DFT results

Task: estimate the rev-vdW-DF2 result for Ge2YGaTe5 (R3m).
Answer: density of states within about 0.2 eV of the Fermi level 0.364 states/eV per atom

Q: What does r2SCAN+D3(BJ) give for AlCu (R-3m) (+2.4% biaxial strain in the (10-10) plane)?
A: The density of states within about 0.2 eV of the Fermi level is 0.309 states/eV per atom.

Q: What does DFT-PBEsol give for In3PSb2 (I4/mmm)?
A: The density of states within about 0.2 eV of the Fermi level is 0.594 states/eV per atom.

Q: What does revPBE give for RuPdNiSi6 (P3m1)?
A: The density of states within about 0.2 eV of the Fermi level is 0.244 states/eV per atom.

Task: estimate the DFT-PBEsol result for B2 CoAl (Pm-3m) (-1% biaxial strain in the (001) plane).
Answer: density of states within about 0.2 eV of the Fermi level 0.412 states/eV per atom, mean Fermi velocity 2.899 10⁵ m/s, energy relative to the unstrained cell 2.362 meV/atom and mean in-plane stress, positive in tension -3.184 GPa

Q: What does PBE+D3(BJ) give for Zr2TiSSe5 (Cm) (at 1 GPa)?
A: The density of states within about 0.2 eV of the Fermi level is 0.161 states/eV per atom.

Q: What does DFT-PBEsol give for Pd5Cu2 (C2/m) (+1.8% shear strain between [100] and [010])?
A: The density of states within about 0.2 eV of the Fermi level is 1.252 states/eV per atom.

Q: What does rev-vdW-DF2 give for TiWN2 (P-6m2) (-1% biaxial strain in the (0001) plane) (remark: doubtful: the average over energy may be far from the value at the Fermi level itself, and can even change the other way)?
A: The density of states within about 0.2 eV of the Fermi level is 0.432 states/eV per atom.

Task: estimate the TPSS result for Nb2BAs (P6_3/mmc) (on the lattice of Nb2CAs).
Answer: density of states within about 0.2 eV of the Fermi level 0.296 states/eV per atom

Task: estimate the DFT-PBE result for TiMoN2 (P6_3/mmc) (-1% biaxial strain in the (0001) plane).
Answer: density of states within about 0.2 eV of the Fermi level 0.593 states/eV per atom, energy relative to the unstrained cell 4.109 meV/atom and mean in-plane stress, positive in tension -6.788 GPa

Q: What does DFT (LDA) give for Ca2PtZn (Amm2) (+1.6% uniaxial strain along [010])?
A: The density of states within about 0.2 eV of the Fermi level is 0.561 states/eV per atom and the mean Fermi velocity is 4.900 10⁵ m/s.

Task: estimate the DFT-PBE result for LaFe2BiO6 (R32).
Answer: density of states within about 0.2 eV of the Fermi level 0.525 states/eV per atom, spin polarisation near the Fermi level -51.24 % and largest spin moment on one atom 2.851 μB

Task: estimate the DFT-PBEsol result for IrAgCd4Ga2 (R3m).
Answer: density of states within about 0.2 eV of the Fermi level 0.400 states/eV per atom

Task: estimate the MS2 result for TaMo (Pm-3m).
Answer: density of states within about 0.2 eV of the Fermi level 0.608 states/eV per atom and mean Fermi velocity 7.812 10⁵ m/s

Q: What does DFT-r2SCAN give for CaPd5 (P6/mmm)?
A: The density of states within about 0.2 eV of the Fermi level is 0.835 states/eV per atom.

Task: estimate the DFT-PBEsol result for HgIn (R-3m) (-0.75% biaxial strain in the (0001) plane).
Answer: density of states within about 0.2 eV of the Fermi level 0.441 states/eV per atom and mean Fermi velocity 12.03 10⁵ m/s